Simulation summary

crystal & space group & theory & incompressibility [GPa] \\
\hline
CsYCdBr6 & P312 & PBEsol & 12 \\